Computed values

Formula & Space group & Case & Theory & Remark & Result \\
\hline
B$_{2}$CPt$_{2}$Y & I4/mmm, No. 139 & - & WC & - & N(E) within ~0.4 eV of E$_{F}$ 0.328 states/eV per atom \\
CaNi$_{3}$Ru$_{2}$ & P6/mmm, No. 191 & - & DFT (PBEsol) & - & volume per atom 14.3 Å³/atom \\
In$_{2}$O & - & two-dimensional crystal, bilayer, parallel stacking, In above subsurface In & r2SCAN+D3(BJ) & doubtful & bilayer binding energy 0.351 J m-2 \\
Au$_{2}$In$_{3}$ & P-3m1, No. 164 & - & PET-OMat-S (machine-learned potential) & - & G$_{H}$ 7.78 GPa; Young's modulus E in the Hill approximation 22.18 GPa; stiffness matrix element C11 65.07 GPa; stiffness matrix element C12 43.76 GPa; stiffness matrix element C13 41.76 GPa; stiffness matrix element C33 64.94 GPa \\